Simulation summary

DFT-r2SCAN run on AlPd5Si (space group P4/mmm), (001) surface plane, top layer PdAl, then 2 Pd finished: workfunction = 4.55 eV
DFT-r2SCAN run on GePt3 (space group C2/m), (001) surface plane, top layer half a layer of Pt, then Ge finished: workfunction = 4.89 eV
DFT-r2SCAN run on O11Sr4Ti4 (space group Amm2), (011) surface plane, top layer half a layer of O, then Sr2Ti2O2 finished: workfunction = 3.02 eV
DFT-r2SCAN run on P4Ru6Sc (space group P-6m2), (10-10) surface plane, top layer Ru, then 2 Ru finished: workfunction = 4.74 eV
DFT-r2SCAN run on Co2Ge3Y3 (space group Cmcm), (001) surface plane, top layer YGe, then Y finished: workfunction = 3.07 eV
DFT-r2SCAN run on AuCu4Dy (space group F-43m), (100) surface plane, top layer half a layer of Cu, then Dy finished: workfunction = 3.70 eV
DFT-r2SCAN run on InRu2Y6 (space group Immm), (101) surface plane, top layer In, then Ru finished: workfunction = 3.94 eV
DFT-r2SCAN run on NbSb2Ti5 (space group P-4m2), (100) surface plane, top layer half a layer of Ti, then Ti2Sb finished: workfunction = 3.40 eV
DFT-r2SCAN run on Al2CaZn2 (space group I4/mmm), (001) surface plane, top layer Ca, then Zn finished: workfunction = 2.88 eV
DFT-r2SCAN run on CsCl-type IrSc, (110) surface plane, top layer IrSc, then IrSc finished: workfunction = 4.18 eV
DFT-r2SCAN run on Ca4In2N (space group I41/amd), (101) surface plane, top layer Ca, then CaN, Ca and In finished: workfunction = 2.58 eV
DFT-r2SCAN run on AgCu4Sm (space group F-43m), (111) surface plane, top layer 3 Cu, then Sm finished: workfunction = 4.69 eV
DFT-r2SCAN run on TaW (space group C2/m), (001) surface plane, top layer Ta, then W finished: workfunction = 3.76 eV
r2SCAN+rVV10 run on Ag3TaTe4 (space group P-43m), (111) surface plane, top layer Ta, then 4 Te finished: workfunction = 4.53 eV
DFT-r2SCAN run on W2RhIr5 (space group Amm2), (100) surface, ending in WIr3 over WRhIr2 finished: workfunction = 5.43 eV
DFT-r2SCAN run on AgSiTm (space group P-62m), (11-21) surface plane, top layer 2 Si, then 2 Tm finished: workfunction = 4.09 eV
DFT-r2SCAN run on distrontium rhodate (Sr2RhO4) (space group I4/mmm), (101) surface plane, top layer Sr, then O finished: workfunction = 2.05 eV
DFT-r2SCAN run on FeRh2S4 (space group Fd-3m), (100) surface, ending in 2 S over 2 Rh finished: workfunction = 5.43 eV
DFT-r2SCAN run on YMnRuGe2 (space group I-4m2), (101) surface, ending in half a plane of Y over Mn finished: workfunction = 3.45 eV
DFT-r2SCAN run on GeNi2Si (space group Pmn21), (101) surface plane, top layer Ge, then Ni finished: workfunction = 4.76 eV
DFT-r2SCAN run on InNi4Sb3Sr2 (space group P-4m2), (112) surface plane, top layer NiSb, then Sr2Ni2InSb finished: workfunction = 3.71 eV
DFT-r2SCAN run on Cr6Ge6Y (space group Amm2), (011) surface plane, top layer 2 Ge, then 2 Cr finished: workfunction = 4.63 eV
DFT-r2SCAN run on In4IrPtY2 (space group Amm2), (001) surface plane, top layer Y, then 2 In and Pt finished: workfunction = 3.33 eV
DFT-r2SCAN run on Fe6ScSn6 (space group P6/mmm), (10-11) surface plane, top layer 2 Sn, then 3 Fe finished: workfunction = 4.41 eV
r2SCAN+rVV10 run on Ag3Se4Si (space group I-42m), (101) surface plane, top layer Se, then Ag finished: workfunction = 6.03 eV
DFT-r2SCAN run on Nb3Se4 (space group P63/m), (10-10) surface plane, top layer Se, then 2 Se finished: workfunction = 4.97 eV
DFT-r2SCAN run on Ba6NiPd (space group P-31c), (10-11) surface plane, top layer Ba, then Ba and Ba finished: workfunction = 2.27 eV
DFT-r2SCAN run on BCo4Y (space group P6/mmm), (0001) surface plane, top layer 3 Co, then YB2 finished: workfunction = 4.53 eV
DFT-r2SCAN run on AgO4PdRh (space group Imma), (001) surface plane, top layer 2 O, then 2 Rh finished: workfunction = 5.11 eV
DFT-r2SCAN run on tetragonal spinel copper manganite, (110) surface plane, top layer 2 O, then 2 Mn finished: workfunction = 4.93 eV
DFT-r2SCAN run on NiPt3 (space group P63/mmc), (0001) surface, ending in NiPt3 over NiPt3 finished: workfunction = 5.44 eV
r2SCAN+rVV10 run on Tb6FeSb2 (space group P-62m), (0001) surface, ending in Tb3Fe over Tb3Sb2 finished: workfunction = 3.05 eV